MACE-MPA-0 (machine-learned potential) run on O2PSeTi4 (P-6m2) finished: atomic volume = 13 Å^3/atom
rVV10 run on Br6Ca2Pb (C2/m), +2.4% biaxial strain parallel to (001) finished: atomic volume = 34 Å^3/atom